1. MnRu3Sc2 in P-3m1, No. 164: rVV10+SOC D(E) averaged from about 0.2 eV below to about 0.2 eV above EF 0.787 states/eV per atom, maximum site-projected spin moment 2.618 μ_B, largest magnitude of the atomic orbital moment μL 0.045 μ_B
2. B2Ga3N4Sb in Cm, No. 8: r2SCAN meta-GGA D(E) averaged from about 0.2 eV below to about 0.2 eV above EF 0.098 states/eV per atom
3. Cu6Pb in R-3m, No. 166: DFT-LDA D(E) averaged from about 0.2 eV below to about 0.2 eV above EF 0.304 states/eV per atom
4. Co3GeO4 in I-42m, No. 121: r2SCAN meta-GGA D(E) averaged from about 0.2 eV below to about 0.2 eV above EF 0.313 states/eV per atom, spin polarization P close to the Fermi level -84.13 %, maximum site-projected spin moment 2.281 μ_B